Relaxed structures from a DFT study of a Si vacancy near the interface of Al2O3 on 4H-SiC(0001)

They can include metastable forms and reference structures, such as a clean host or a free molecule. Learned potentials proposed many of the starting structures, and made any amorphous part.

A periodic cell (Al50C75H4O81Si74, charge +1, net moment 1 μB), relaxed in r2SCAN:
284
Lattice="11.0974 0 0 -0.4268 11.0892 0 0.2194 0.2714 24.2736" pbc="T T T"
C 8.157 0.787 0.127
C 10.306 3.07 0.227
C 7.297 3.739 0.218
C 4.267 4.428 0.183
C 6.465 6.648 0.227
C 0.416 8.199 0.205
C 5.565 9.619 0.185
C 0.039 0.082 0.293
C 5.157 1.509 0.324
C 3.41 7.505 0.293
C 8.655 8.906 0.265
C 2.571 10.467 0.291
C 2.198 2.325 0.381
C 1.273 5.225 0.378
C 9.44 5.971 0.43
Si 6.465 0.256 0.806
Si 8.585 2.512 0.796
Si 5.594 3.262 0.849
Si 4.723 6.181 0.769
Si 6.87 8.392 0.793
Si 0.441 1.832 0.881
Si 7.712 5.444 0.907
Si 1.681 7.006 0.864
Si 3.904 9.2 0.905
Si 0.853 9.888 0.879
Si 8.98 10.676 0.854
Si 3.476 1.062 0.99
Si 2.621 4.046 1
Si 9.891 7.692 0.987
Si 10.685 4.731 1.052
C 6.449 0.288 2.739
C 8.578 2.517 2.739
C 4.72 6.222 2.72
C 6.882 8.438 2.725
C 3.462 1.049 2.841
C 0.476 1.8 2.78
C 5.59 3.261 2.763
C 2.603 4.019 2.849
C 7.713 5.474 2.8
C 1.727 6.96 2.777
C 9.855 7.703 2.848
C 3.87 9.198 2.787
C 0.894 9.921 2.777
C 9.005 10.667 2.757
C 10.697 4.735 2.885
Si 1.739 0.556 3.415
Si 9.854 1.303 3.395
Si 6.875 2.014 3.385
Si 3.9 2.786 3.437
Si 8.975 4.234 3.438
Si 6.003 4.99 3.394
Si 3.028 5.753 3.412
Si 8.131 7.21 3.423
Si 5.165 7.948 3.361
Si 2.162 8.684 3.395
Si 10.277 9.438 3.412
Si 7.302 10.161 3.381
Si 4.33 10.897 3.423
Si 0.894 3.509 3.459
Si 0.033 6.473 3.457
C 1.75 0.556 5.307
C 9.863 1.311 5.299
C 6.865 2.005 5.315
C 3.894 2.775 5.322
C 0.9 3.515 5.338
C 8.984 4.255 5.328
C 6.006 4.994 5.296
C 3.029 5.744 5.309
C 0.026 6.473 5.333
C 8.118 7.237 5.334
C 5.155 7.959 5.306
C 2.149 8.678 5.302
C 10.28 9.442 5.3
C 7.307 10.171 5.281
C 4.314 10.884 5.346
Si 3.46 1.049 5.92
Si 0.473 1.791 5.938
Si 8.57 2.529 5.937
Si 5.606 3.264 5.93
Si 2.612 4.011 5.936
Si 10.701 4.745 5.948
Si 7.708 5.504 5.938
Si 4.739 6.226 5.918
Si 1.731 6.951 5.929
Si 9.842 7.719 5.931
Si 3.84 9.155 5.884
Si 0.88 9.924 5.915
Si 9.011 10.677 5.919
Si 6.463 0.265 5.969
Si 6.849 8.495 5.97
C 3.495 1.022 7.797
C 0.5 1.792 7.824
C 8.579 2.549 7.823
C 5.625 3.256 7.815
C 2.629 4.011 7.824
C 10.714 4.755 7.831
C 7.712 5.549 7.818
C 4.748 6.27 7.799
C 1.735 6.96 7.81
C 9.85 7.728 7.804
C 0.903 9.903 7.796
C 9.039 10.689 7.803
C 6.491 0.15 7.885
C 6.798 8.625 7.89
Si 5.216 1.493 8.441
Si 10.296 3.023 8.447
Si 3.424 7.443 8.414
Si 2.557 10.437 8.434
Si 10.741 11.159 8.448
Si 8.182 0.809 8.452
Si 2.209 2.283 8.456
Si 7.317 3.813 8.468
Si 4.338 4.505 8.45
Si 1.33 5.226 8.467
Si 9.433 6.013 8.455
Si 6.44 6.81 8.471
Si 0.453 8.187 8.45
Si 8.592 8.981 8.452
C 6.03 9.821 8.579
C 5.711 9.732 10.116
C 8.183 0.829 10.33
C 5.208 1.58 10.295
C 10.308 3.017 10.326
C 4.349 4.526 10.34
C 9.468 6.028 10.325
C 6.476 6.75 10.338
C 3.482 7.505 10.289
C 0.494 8.183 10.335
C 8.617 8.97 10.315
C 2.641 10.439 10.298
C -0.328 11.137 10.331
C 2.233 2.3 10.357
C 7.343 3.829 10.381
C 1.352 5.236 10.369
Si 3.992 9.236 10.818
Si 6.475 0.344 10.933
Si 3.53 1.083 10.944
Si 0.509 1.786 10.915
Si 8.593 2.543 10.907
Si 5.644 3.299 10.93
Si 4.78 6.271 10.928
Si 1.774 6.965 10.947
Si 9.033 10.683 10.918
Si 2.648 4.029 10.954
Si 10.705 4.759 10.957
Si 7.788 5.582 11.037
Si 9.871 7.746 10.973
Si 6.91 8.475 10.956
Si 0.943 9.883 10.958
H 0.55 1.742 12.388
H 4.695 6.281 12.415
O 4.043 9.373 12.438
O 10.576 4.692 12.539
O 6.287 0.414 12.569
O 3.677 1.14 12.617
O 8.478 2.471 12.567
O 5.624 3.21 12.597
O 2.794 4.018 12.634
O 1.856 6.911 12.602
O 9.743 7.924 12.624
O 6.908 8.376 12.557
O 0.949 9.671 12.595
O 9.09 10.748 12.55
O 7.953 5.78 12.657
Al 4.369 10.834 13.417
Al 8.065 7.464 13.545
Al 4.037 2.886 13.563
Al 6.934 2.348 13.734
Al 9.396 4.074 13.689
Al 1.89 8.414 13.736
Al 10.121 9.436 13.718
Al 9.596 1.043 13.767
Al 2.575 5.378 13.962
O 10.376 2.606 14.139
O 10.523 11.11 14.396
O 2.726 10.033 14.521
O 7.994 1.029 14.611
O 5.166 1.918 14.615
O 7.759 3.769 14.578
O 8.639 8.946 14.618
O 3.955 4.37 14.739
O 2.838 7.042 14.733
O 0.4 8.693 14.78
Al 1.145 11.049 14.839
O 2.087 1.673 14.856
O 1.281 4.533 14.974
Al 0.747 2.783 15.075
O 9.78 5.215 15.059
O 5.189 10.431 15.082
O 7.627 6.823 15.229
Al 7.955 5.136 15.72
Al 6.702 11.167 15.768
Al 0.146 5.479 15.993
Al 3.841 9.582 15.999
Al 4.748 1.38 16.235
Al 8.133 8.378 16.227
Al 4.456 4.389 16.431
Al 2.843 7.147 16.498
O 10.984 2.366 16.636
Al 0.365 8.599 16.623
O 0.611 10.662 16.584
O 0.979 6.873 16.655
O 6.244 4.371 16.752
O 4.541 7.982 16.794
O 2.318 8.867 16.815
O 6.405 1.368 16.882
O 7.359 10.005 16.906
O 3.482 11.094 16.949
O 4.056 2.766 17.133
O 9.694 8.453 17.147
O 8.889 5.051 17.318
O 3.262 5.522 17.272
Al 0.257 0.914 17.557
O 0.351 4.682 17.639
Al 6.862 2.933 17.686
O 7.289 7.43 17.711
Al 10.045 3.549 17.751
Al 1.955 10.431 17.812
O 8.541 2.598 18.072
Al 5.624 7.763 18.192
O 1.873 1.077 18.354
Al 1.878 5.163 18.416
Al 8.642 6.463 18.36
O 9.679 11.2 18.544
Al 3.283 2.115 18.584
O 0.578 9.054 18.602
Al 7.108 10.299 18.685
O 5.537 9.459 18.888
Al 9.893 9.073 18.975
O 10.636 2.601 19.236
O 2.378 3.549 19.208
O 6.166 3.446 19.349
O 2.711 9.967 19.31
Al 9.158 1.441 19.395
O 9.818 7.234 19.419
O 4.603 1.171 19.465
O 5.352 6.447 19.508
O 7.367 0.802 19.55
O 8.18 9.295 19.613
O 1.692 6.431 19.679
Al 4.307 10.453 19.672
O 8.13 5.5 19.769
Al 1.777 8.419 19.826
Al 6.47 5.103 19.94
Al 1.009 2.835 20.12
Al 5.926 2.032 20.446
O 3.361 8.118 20.627
Al 9.43 6.284 20.924
O 1.522 1.357 21.035
Al 4.422 6.881 21.05
O 10.197 9.684 20.957
O 9.616 1.143 21.199
O 0.674 4.178 21.191
Al 1.505 5.812 21.428
Al 8.503 9.18 21.409
O 4.5 10.322 21.437
Al 11.159 0.249 21.486
O 1.358 9.118 21.511
O 4.424 2.547 21.599
O 3.42 5.463 21.605
O 11.024 6.848 21.733
O 8.277 7.39 21.718
O 7.204 2.333 21.792
O 6.436 5.138 21.783
O 5.717 7.872 21.856
O 9.245 4.689 22.022
Al 3.015 9.327 22.048
O 7.256 10.355 21.971
Al 2.986 1.435 22.125
Al 8.257 0.936 22.38
Al 7.652 3.952 22.52
Al -0.017 8.531 22.516
Al 5.741 9.593 22.489
Al 3.944 4.058 22.614
Al 6.875 6.779 22.569
Al 10.837 4.198 22.736
O 2.755 10.96 23.044
O 0.384 0.359 23.143
O 3.51 8.048 23.142
O 9.35 9.152 23.124
O 2.609 2.811 23.18
O 1.22 5.252 23.224
H 5.351 1.772 23.503
H 9.71 6.289 23.616

A periodic cell (Al50C75H4O81Si74, charge +4), relaxed in r2SCAN:
284
Lattice="11.0974 0 0 -0.4268 11.0892 0 0.2194 0.2714 24.2736" pbc="T T T"
C 8.172 0.783 0.108
C 0.043 0.09 0.235
C 10.307 3.061 0.211
C 7.298 3.733 0.201
C 4.262 4.435 0.163
C 6.462 6.643 0.21
C 0.403 8.185 0.197
C 8.658 8.894 0.243
C 5.563 9.623 0.163
C 2.543 10.493 0.238
C 5.164 1.513 0.294
C 2.198 2.339 0.337
C 1.255 5.213 0.342
C 3.39 7.526 0.254
C 9.437 5.958 0.42
Si 6.48 0.25 0.788
Si 8.593 2.501 0.785
Si 5.605 3.258 0.837
Si 4.735 6.168 0.764
Si 6.873 8.375 0.781
Si 0.455 1.834 0.879
Si 7.711 5.426 0.899
Si 1.685 6.993 0.874
Si 3.922 9.197 0.904
Si 0.866 9.846 0.883
Si 8.982 10.648 0.852
Si 3.49 1.068 0.971
Si 2.643 4.041 0.998
Si 9.891 7.665 0.989
Si 10.678 4.708 1.053
C 6.455 0.288 2.707
C 8.581 2.513 2.722
C 5.585 3.259 2.743
C 4.713 6.215 2.695
C 6.889 8.429 2.7
C 9.019 10.659 2.741
C 3.455 1.052 2.808
C 0.477 1.794 2.767
C 2.596 4.017 2.836
C 7.711 5.463 2.788
C 1.729 6.955 2.774
C 9.86 7.693 2.842
C 3.872 9.196 2.764
C 0.898 9.914 2.761
C 10.696 4.73 2.883
Si 5.174 7.929 3.34
Si 1.742 0.55 3.411
Si 9.855 1.296 3.388
Si 6.879 2.014 3.359
Si 3.899 2.78 3.43
Si 8.976 4.223 3.44
Si 6.003 4.98 3.389
Si 3.03 5.745 3.42
Si 8.139 7.192 3.407
Si 2.177 8.678 3.408
Si 10.285 9.424 3.418
Si 7.308 10.151 3.35
Si 4.332 10.907 3.389
Si 0.892 3.5 3.462
Si 0.038 6.462 3.469
C 5.164 7.93 5.245
C 7.309 10.155 5.25
C 1.746 0.548 5.296
C 9.857 1.297 5.287
C 6.865 2.01 5.282
C 3.884 2.77 5.308
C 0.894 3.504 5.334
C 8.983 4.24 5.327
C 6.002 4.98 5.285
C 3.026 5.733 5.306
C 0.04 6.47 5.344
C 8.134 7.211 5.312
C 2.189 8.682 5.31
C 10.296 9.432 5.303
C 4.312 10.902 5.271
Si 6.445 0.275 5.858
Si 3.449 1.046 5.914
Si 0.466 1.779 5.939
Si 8.564 2.512 5.933
Si 5.593 3.252 5.923
Si 2.6 4.003 5.942
Si 7.703 5.482 5.934
Si 4.731 6.208 5.916
Si 9.849 7.712 5.937
Si 6.85 8.452 5.862
Si 3.911 9.176 5.867
Si 0.907 9.916 5.935
Si 9.015 10.663 5.908
Si 10.701 4.736 5.956
Si 1.752 6.958 5.953
C 3.451 1.045 7.794
C 0.471 1.774 7.82
C 8.527 2.491 7.82
C 5.607 3.215 7.808
C 2.603 3.999 7.823
C 10.697 4.74 7.835
C 7.695 5.526 7.813
C 4.732 6.196 7.802
C 1.774 6.982 7.833
C 9.812 7.729 7.811
C 6.684 8.608 7.816
C 4.124 9.237 7.825
C 0.956 9.897 7.816
C 9.023 10.662 7.793
C 5.958 11.141 7.807
C 5.591 9.662 7.949
Si 8.12 0.726 8.432
Si 5.157 1.467 8.418
Si 10.262 2.989 8.45
Si 4.315 4.462 8.449
Si 6.393 6.758 8.446
Si 8.517 8.981 8.433
Si 2.676 10.423 8.447
Si 10.748 11.131 8.445
Si 2.178 2.277 8.455
Si 7.286 3.781 8.467
Si 1.327 5.232 8.471
Si 9.413 5.999 8.453
Si 3.516 7.462 8.451
Si 0.458 8.189 8.458
C 8.091 0.747 10.321
C 5.176 1.502 10.287
C 10.253 2.975 10.327
C 4.32 4.471 10.341
C 9.435 6.008 10.317
C 6.423 6.751 10.327
C 3.48 7.464 10.344
C 0.46 8.165 10.343
C 8.514 8.959 10.311
C 2.655 10.41 10.347
C 10.738 11.106 10.327
C 2.195 2.271 10.361
C 7.302 3.808 10.379
C 1.323 5.21 10.37
Si 0.47 1.758 10.921
Si 8.531 2.504 10.915
Si 5.617 3.253 10.947
Si 9.001 10.659 10.928
Si 6.401 0.292 11.019
Si 3.481 1.056 10.975
Si 2.612 3.996 10.969
Si 10.67 4.73 10.95
Si 7.769 5.564 11.045
Si 4.747 6.205 10.962
Si 1.736 6.929 10.976
Si 9.833 7.72 10.975
Si 3.895 9.163 11.008
Si 0.918 9.863 10.97
Si 6.871 8.412 11.054
H 0.506 1.713 12.392
H 4.733 6.197 12.449
O 10.542 4.692 12.529
O 6.18 0.259 12.613
O 3.636 1.126 12.638
O 8.409 2.41 12.561
O 5.592 3.158 12.604
O 2.76 4.005 12.64
O 1.829 6.882 12.626
O 9.711 7.925 12.613
O 6.86 8.333 12.634
O 3.841 9.252 12.625
O 0.922 9.661 12.601
O 9.055 10.742 12.55
O 7.931 5.783 12.655
Al 4.248 10.813 13.52
Al 3.968 2.866 13.605
Al 8.082 7.45 13.592
Al 9.394 4.115 13.72
Al 1.94 8.442 13.734
Al 10.15 9.435 13.729
Al 9.564 1.052 13.767
Al 6.91 2.401 13.796
Al 2.555 5.406 13.961
O 10.341 2.624 14.132
O 10.514 11.13 14.383
O 7.956 1.042 14.612
O 5.145 1.923 14.635
O 7.755 3.803 14.58
O 8.665 8.936 14.626
O 2.705 10.128 14.591
O 3.934 4.382 14.734
O 2.852 7.075 14.737
O 2.081 1.735 14.833
O 0.424 8.704 14.784
Al 1.126 11.11 14.87
O 1.255 4.567 14.965
Al 0.72 2.822 15.065
O 9.763 5.264 15.066
O 5.155 10.451 15.146
O 7.604 6.836 15.251
Al 7.921 5.155 15.749
Al 6.691 11.176 15.785
Al 0.136 5.511 15.997
Al 3.827 9.61 16.077
Al 8.134 8.391 16.237
Al 4.753 1.379 16.263
Al 4.452 4.406 16.421
Al 2.847 7.165 16.501
O 10.968 2.386 16.626
Al 0.373 8.61 16.618
O 0.602 10.702 16.598
O 6.249 4.389 16.739
O 0.989 6.887 16.671
O 4.533 8.005 16.816
O 2.309 8.889 16.848
O 6.409 1.378 16.901
O 7.365 10.016 16.912
O 3.473 11.124 17.028
O 4.066 2.784 17.132
O 9.699 8.456 17.149
O 8.877 5.057 17.327
O 3.266 5.538 17.266
Al 0.238 0.948 17.566
O 0.339 4.697 17.636
Al 6.864 2.951 17.677
Al 10.035 3.566 17.745
O 7.296 7.447 17.724
Al 1.921 10.455 17.852
O 8.537 2.603 18.073
Al 5.631 7.779 18.19
O 1.847 1.115 18.383
Al 1.875 5.178 18.391
Al 8.652 6.479 18.36
Al 3.284 2.133 18.571
O 0.57 9.081 18.607
O 9.678 11.208 18.561
Al 7.105 10.314 18.687
O 5.534 9.476 18.899
Al 9.885 9.083 18.953
O 10.631 2.608 19.231
O 2.387 3.572 19.201
O 6.174 3.452 19.341
Al 9.156 1.457 19.391
O 9.821 7.252 19.431
O 2.682 9.998 19.356
O 4.595 1.191 19.479
O 5.36 6.447 19.491
O 7.364 0.814 19.573
O 8.182 9.31 19.612
O 1.683 6.441 19.668
Al 4.295 10.477 19.654
O 8.136 5.512 19.774
Al 1.769 8.412 19.805
Al 6.477 5.105 19.918
Al 1.021 2.831 20.086
Al 5.95 2.029 20.418
O 3.364 8.114 20.603
Al 9.423 6.284 20.914
O 1.524 1.358 21.036
Al 4.424 6.87 21
O 10.202 9.675 20.982
O 9.631 1.147 21.206
O 0.691 4.164 21.187
Al 11.17 0.248 21.448
Al 1.507 5.804 21.39
Al 8.498 9.178 21.39
O 4.483 10.335 21.438
O 1.356 9.088 21.512
O 4.437 2.558 21.605
O 3.414 5.475 21.596
O 11.02 6.817 21.748
O 8.276 7.394 21.725
O 7.205 2.331 21.793
O 6.424 5.134 21.773
O 5.692 7.867 21.856
O 9.24 4.682 22.018
Al 3.018 9.314 21.993
O 7.258 10.35 21.971
Al 3.008 1.449 22.08
Al 8.255 0.935 22.348
Al 7.648 3.95 22.493
Al 6.863 6.774 22.543
Al -0.034 8.515 22.478
Al 5.737 9.593 22.456
Al 3.96 4.07 22.578
Al 10.831 4.184 22.702
O 2.723 10.961 23.042
O 0.396 0.371 23.134
O 3.485 8.061 23.138
O 9.35 9.153 23.127
O 2.605 2.816 23.167
O 1.224 5.243 23.226
H 5.359 1.784 23.474
H 9.709 6.275 23.606

A periodic cell (Al50C75H4O81Si74, net moment 2 μB), relaxed in r2SCAN:
284
Lattice="11.0974 0 0 -0.4268 11.0892 0 0.2194 0.2714 24.2736" pbc="T T T"
C 8.156 0.773 0.131
C 10.308 3.054 0.226
C 7.298 3.724 0.217
C 4.269 4.411 0.179
C 6.469 6.634 0.222
C 0.421 8.185 0.206
C 5.566 9.605 0.183
C 0.042 0.068 0.293
C 5.158 1.491 0.327
C 3.414 7.489 0.287
C 8.661 8.893 0.257
C 2.573 10.451 0.295
C 2.201 2.309 0.389
C 1.277 5.211 0.379
C 9.444 5.957 0.426
Si 6.463 0.239 0.819
Si 8.586 2.497 0.8
Si 4.725 6.165 0.769
Si 6.876 8.379 0.79
Si 0.444 1.817 0.888
Si 5.594 3.244 0.851
Si 7.715 5.43 0.906
Si 1.686 6.992 0.869
Si 3.907 9.183 0.911
Si 0.856 9.875 0.886
Si 8.983 10.661 0.858
Si 3.48 1.043 1.003
Si 2.624 4.03 1.006
Si 9.895 7.678 0.988
Si 10.688 4.717 1.053
C 6.444 0.268 2.749
C 8.578 2.501 2.738
C 4.724 6.201 2.707
C 6.892 8.424 2.71
C 0.48 1.786 2.783
C 5.592 3.241 2.761
C 7.717 5.459 2.795
C 1.731 6.946 2.775
C 9.86 7.691 2.844
C 3.874 9.175 2.785
C 0.899 9.908 2.777
C 9.009 10.653 2.757
C 3.468 1.026 2.854
C 2.607 4.001 2.851
C 10.7 4.72 2.882
Si 1.743 0.54 3.428
Si 9.856 1.29 3.399
Si 6.873 1.994 3.392
Si 3.903 2.764 3.448
Si 8.978 4.22 3.439
Si 6.007 4.971 3.392
Si 3.033 5.74 3.414
Si 8.136 7.197 3.421
Si 5.177 7.925 3.358
Si 2.169 8.671 3.412
Si 10.284 9.426 3.418
Si 7.304 10.145 3.384
Si 0.897 3.496 3.463
Si 0.037 6.46 3.456
Si 4.327 10.86 3.462
C 1.75 0.546 5.315
C 9.864 1.302 5.299
C 6.863 1.983 5.316
C 3.896 2.752 5.329
C 0.903 3.506 5.338
C 8.987 4.24 5.324
C 6.016 4.966 5.286
C 3.035 5.733 5.304
C 0.025 6.46 5.325
C 8.128 7.224 5.328
C 5.184 7.918 5.26
C 2.15 8.664 5.301
C 10.284 9.435 5.303
C 7.309 10.156 5.28
C 4.304 10.822 5.392
Si 3.464 1.019 5.949
Si 0.476 1.783 5.944
Si 8.568 2.516 5.937
Si 5.608 3.245 5.933
Si 2.617 4.003 5.939
Si 10.704 4.738 5.947
Si 7.713 5.492 5.932
Si 4.758 6.207 5.909
Si 1.729 6.948 5.926
Si 9.848 7.712 5.93
Si 0.892 9.914 5.931
Si 9.009 10.668 5.922
Si 6.45 0.24 5.977
Si 6.848 8.475 5.957
Si 3.857 9.033 6.002
C 3.472 1.051 7.821
C 0.493 1.804 7.828
C 8.577 2.551 7.821
C 5.625 3.249 7.817
C 2.626 4.028 7.821
C 10.72 4.765 7.829
C 7.721 5.548 7.811
C 4.763 6.248 7.785
C 1.739 6.984 7.796
C 9.851 7.734 7.802
C 0.88 9.929 7.809
C 9.024 10.697 7.803
C 6.478 0.149 7.891
C 6.796 8.623 7.883
Si 3.472 7.562 8.267
Si 8.169 0.814 8.449
Si 5.197 1.494 8.446
Si 10.296 3.035 8.444
Si 4.34 4.518 8.437
Si 9.437 6.02 8.447
Si 0.462 8.21 8.441
Si 8.587 8.985 8.444
Si 10.729 11.168 8.445
Si 2.207 2.302 8.458
Si 7.314 3.815 8.459
Si 1.343 5.259 8.455
Si 6.439 6.805 8.455
Si 2.553 10.448 8.488
C 6.026 9.82 8.576
C 5.703 9.747 10.113
C 3.49 7.553 10.211
C 8.173 0.845 10.33
C 5.194 1.596 10.304
C 10.303 3.039 10.325
C 4.346 4.546 10.33
C 9.467 6.042 10.32
C 6.478 6.761 10.326
C 0.491 8.213 10.333
C 8.61 8.983 10.312
C 10.751 11.16 10.332
C 2.222 2.33 10.367
C 7.342 3.842 10.373
C 1.355 5.265 10.361
C 2.606 10.49 10.372
Si 3.967 9.264 10.801
Si 6.464 0.359 10.927
Si 0.5 1.807 10.912
Si 8.589 2.559 10.9
Si 5.641 3.319 10.917
Si 2.647 4.058 10.944
Si 10.712 4.781 10.95
Si 4.762 6.31 10.881
Si 1.795 7.004 10.904
Si 6.901 8.485 10.947
Si 9.023 10.698 10.912
Si 3.509 1.113 10.969
Si 7.786 5.594 11.027
Si 9.872 7.761 10.961
Si 0.923 9.918 10.975
H 0.533 1.756 12.387
H 4.662 6.332 12.37
O 4.04 9.377 12.434
O 10.589 4.706 12.536
O 9.083 10.759 12.549
O 6.284 0.424 12.569
O 3.687 1.186 12.648
O 8.478 2.489 12.565
O 5.639 3.237 12.59
O 2.805 4.043 12.631
O 1.881 6.951 12.567
O 9.736 7.928 12.617
O 6.906 8.379 12.551
O 0.886 9.688 12.621
O 7.959 5.779 12.653
Al 4.365 10.839 13.396
Al 4.069 2.919 13.546
Al 8.068 7.468 13.53
Al 6.935 2.367 13.731
Al 9.397 4.087 13.672
Al 1.878 8.418 13.723
Al 10.123 9.444 13.699
Al 9.59 1.051 13.762
Al 2.577 5.383 13.95
O 10.369 2.616 14.141
O 10.497 11.114 14.418
O 2.711 10.025 14.519
O 7.99 1.042 14.612
O 5.189 1.97 14.628
O 7.764 3.78 14.581
O 8.641 8.949 14.612
O 3.959 4.388 14.738
O 2.818 7.039 14.73
O 0.393 8.692 14.787
Al 1.123 11.033 14.837
O 2.064 1.651 14.888
O 1.285 4.528 14.975
Al 0.74 2.778 15.076
O 9.785 5.224 15.054
O 5.168 10.464 15.082
O 7.629 6.828 15.223
Al 7.969 5.145 15.712
Al 6.698 11.177 15.764
Al 0.15 5.475 15.989
Al 3.827 9.588 15.992
Al 4.745 1.377 16.221
Al 8.133 8.38 16.216
Al 4.455 4.386 16.429
Al 2.837 7.145 16.492
O 10.969 2.365 16.639
Al 0.358 8.596 16.622
O 0.599 10.646 16.59
O 0.975 6.87 16.662
O 6.238 4.372 16.762
O 4.538 7.983 16.783
O 2.315 8.864 16.821
O 6.398 1.365 16.889
O 7.351 10.006 16.898
O 3.471 11.097 16.949
O 4.051 2.762 17.128
O 9.686 8.447 17.151
O 8.891 5.055 17.315
O 3.26 5.522 17.273
Al 0.247 0.906 17.545
O 0.35 4.677 17.638
Al 6.853 2.932 17.686
O 7.283 7.429 17.707
Al 10.039 3.549 17.753
Al 1.948 10.426 17.814
O 8.532 2.602 18.078
Al 5.618 7.76 18.186
O 1.86 1.074 18.351
Al 1.877 5.159 18.415
Al 8.639 6.467 18.356
O 9.669 11.203 18.539
Al 3.278 2.105 18.575
O 0.574 9.045 18.605
Al 7.105 10.296 18.68
O 5.532 9.457 18.882
Al 9.891 9.069 18.98
O 10.625 2.605 19.244
O 2.375 3.541 19.203
O 2.703 9.969 19.314
Al 9.151 1.44 19.397
O 6.159 3.441 19.353
O 9.816 7.23 19.421
O 7.364 0.796 19.549
O 4.598 1.165 19.462
O 5.348 6.444 19.506
O 8.174 9.289 19.609
O 1.69 6.422 19.682
Al 4.303 10.447 19.672
O 8.127 5.498 19.762
Al 1.774 8.412 19.827
Al 6.468 5.1 19.938
Al 1.007 2.827 20.117
Al 5.918 2.027 20.448
O 3.364 8.114 20.618
Al 9.428 6.275 20.923
O 10.196 9.685 20.941
O 1.518 1.349 21.033
Al 4.42 6.876 21.054
O 9.611 1.138 21.201
O 0.676 4.168 21.192
Al 1.505 5.8 21.431
Al 8.506 9.174 21.407
O 4.501 10.313 21.435
Al 11.154 0.244 21.487
O 1.357 9.102 21.512
O 4.418 2.535 21.599
O 3.42 5.453 21.602
O 11.023 6.837 21.732
O 8.277 7.384 21.714
O 7.2 2.324 21.791
O 6.439 5.131 21.779
O 5.719 7.866 21.852
O 9.244 4.678 22.016
O 7.257 10.347 21.969
Al 2.98 1.422 22.13
Al 3.015 9.318 22.05
Al 8.253 0.928 22.387
Al 7.651 3.943 22.522
Al -0.011 8.515 22.527
Al 5.742 9.585 22.491
Al 3.938 4.045 22.619
Al 6.876 6.772 22.569
Al 10.837 4.187 22.738
O 2.754 10.946 23.043
O 0.386 0.35 23.141
O 3.51 8.029 23.133
O 9.361 9.144 23.114
O 2.607 2.795 23.185
O 1.223 5.24 23.222
H 5.349 1.749 23.506
H 9.714 6.275 23.612
